First-principles data

Crystal	Functional	Remark	Result
interface between crystalline TiN and a-HfSiO$_{4}$, with 2 interfacial O atoms per nm²	DFT (r2SCAN)	a learned potential made the glass	work function of the parted electrode 4.597 eV; unrelaxed work of separation 1.970 J/m²
largely disordered Zr3Cu on amorphous ZrO2 with 4.5 O/nm² between them	DFT (r2SCAN)	a learned potential made the glass	work function of the parted electrode 3.803 eV
Ir3Si on amorphous HfSiO4	DFT (r2SCAN)	a learned potential made the glass	work function of the parted electrode 4.981 eV; unrelaxed work of separation 0.881 J/m²
interface between crystalline VC and a-HfSiO$_{4}$, with 7 interfacial O atoms per nm²	DFT (r2SCAN)	a learned potential made the glass	work function of the parted electrode 5.536 eV
crystalline AgTa on amorphous ZrO2 with 7 O/nm² between them	DFT (r2SCAN)	a learned potential made the glass	work function of the parted electrode 4.704 eV; unrelaxed work of separation 2.323 J/m²
interface between Ag$_{3}$In and a-HfSiO$_{4}$	DFT (r2SCAN)	a learned potential made the glass	work function of the parted electrode 4.090 eV; unrelaxed work of separation 0.266 J/m²
interface between Ir$_{3}$Mo and a-HfO$_{2}$	DFT (r2SCAN)	a learned potential made the glass	work function of the parted electrode 4.597 eV; unrelaxed work of separation 2.654 J/m²
interface between largely disordered Tc$_{3}$Ba and a-Al$_{2}$O$_{3}$, with 7 interfacial O atoms per nm²	DFT (r2SCAN)	a learned potential made the glass	work function of the parted electrode 2.452 eV
interface between Nb$_{3}$In and a-ZrO$_{2}$	DFT (r2SCAN)	a learned potential made the glass	work function of the parted electrode 3.997 eV; unrelaxed work of separation 1.819 J/m²
interface between Sn and a-HfSiO$_{4}$	DFT (r2SCAN)	a learned potential made the glass	work function of the parted electrode 4.249 eV; unrelaxed work of separation 0.261 J/m²
Lu3Y on amorphous HfO2	DFT (r2SCAN)	a learned potential made the glass	work function of the parted electrode 3.105 eV; unrelaxed work of separation 4.218 J/m²
interface between IrRh and a-Al$_{2}$O$_{3}$	DFT (r2SCAN)	a learned potential made the glass	work function of the parted electrode 4.858 eV; unrelaxed work of separation 1.401 J/m²
interface between Mg$_{3}$Al and a-Al$_{2}$O$_{3}$	DFT (r2SCAN)	a learned potential made the glass	work function of the parted electrode 3.500 eV
interface between largely disordered HfIr and a-Al$_{2}$O$_{3}$	DFT (r2SCAN)	a learned potential made the glass	work function of the parted electrode 3.521 eV; unrelaxed work of separation 4.617 J/m²
interface between crystalline Pt$_{3}$Nb and a-ZrO$_{2}$, with 7 interfacial O atoms per nm²	DFT (r2SCAN)	a learned potential made the glass	work function of the parted electrode 5.974 eV; unrelaxed work of separation 3.703 J/m²
crystalline TiC on amorphous Al2O3 with 7 O/nm² between them	DFT (r2SCAN)	a learned potential made the glass	work function of the parted electrode 5.039 eV
interface between crystalline CdPt and a-HfSiO$_{4}$, with 2 interfacial O atoms per nm²	DFT (r2SCAN)	a learned potential made the glass	work function of the parted electrode 4.697 eV; unrelaxed work of separation 1.401 J/m²
crystalline Re3Ni on amorphous ZrO2 with 2 O/nm² between them	DFT (r2SCAN)	a learned potential made the glass	work function of the parted electrode 5.249 eV; unrelaxed work of separation 2.305 J/m²
crystalline Ta3Tl on amorphous Al2O3	DFT (r2SCAN)	a learned potential made the glass	work function of the parted electrode 4.345 eV; unrelaxed work of separation 2.652 J/m²
crystalline Ta3Zr on amorphous ZrO2 with 4.5 O/nm² between them	DFT (r2SCAN)	a learned potential made the glass	work function of the parted electrode 4.451 eV; unrelaxed work of separation 3.341 J/m²
interface between largely disordered Sr$_{3}$Al and a-HfSiO$_{4}$, with 2 interfacial O atoms per nm²	DFT (r2SCAN)	a learned potential made the glass	work function of the parted electrode 2.621 eV; unrelaxed work of separation 2.470 J/m²
crystalline Ti3Pt on amorphous ZrO2 with 4.5 O/nm² between them	DFT (r2SCAN)	a learned potential made the glass	work function of the parted electrode 4.303 eV; unrelaxed work of separation 4.360 J/m²
interface between crystalline Ta$_{3}$NbN$_{4}$ and a-ZrO$_{2}$	DFT (r2SCAN)	a learned potential made the glass	work function of the parted electrode 5.018 eV; unrelaxed work of separation 1.087 J/m²
interface between BiMn and a-ZrO$_{2}$	DFT (r2SCAN)	a learned potential made the glass	work function of the parted electrode 4.029 eV; unrelaxed work of separation 0.312 J/m²
interface between largely disordered LaNb and a-ZrO$_{2}$, with 4.5 interfacial O atoms per nm²	DFT (r2SCAN)	a learned potential made the glass	work function of the parted electrode 2.861 eV
interface between largely disordered Zr$_{3}$Au and a-HfO$_{2}$, with 7 interfacial O atoms per nm²	DFT (r2SCAN)	a learned potential made the glass	work function of the parted electrode 3.914 eV
interface between crystalline NbTiC$_{2}$ and a-HfSiO$_{4}$	DFT (r2SCAN)	a learned potential made the glass	work function of the parted electrode 3.651 eV; unrelaxed work of separation 1.066 J/m²
interface between crystalline Re and a-Al$_{2}$O$_{3}$, with 4.5 interfacial O atoms per nm²	DFT (r2SCAN)	a learned potential made the glass	work function of the parted electrode 5.262 eV; unrelaxed work of separation 1.344 J/m²
interface between W$_{3}$Cd and a-ZrO$_{2}$	DFT (r2SCAN)	a learned potential made the glass	work function of the parted electrode 4.030 eV; unrelaxed work of separation 1.238 J/m²
interface between crystalline Ti$_{3}$ZrN$_{4}$ and a-HfSiO$_{4}$, with 4.5 interfacial O atoms per nm²	DFT (r2SCAN)	a learned potential made the glass	work function of the parted electrode 5.156 eV
Mo3Sc on amorphous ZrO2	DFT (r2SCAN)	a learned potential made the glass	work function of the parted electrode 3.289 eV; unrelaxed work of separation 3.714 J/m²
crystalline Pd on amorphous ZrO2 with 2 O/nm² between them	DFT (r2SCAN)	a learned potential made the glass	work function of the parted electrode 5.946 eV; unrelaxed work of separation 1.958 J/m²